Calculated properties

calcium nitride chloride (Ca$_2$NCl) (space group R-3m, no. 166), (11-20) slab, 5.4 Å thin film / GGA-PBEsol / ionisation energy 2.79 eV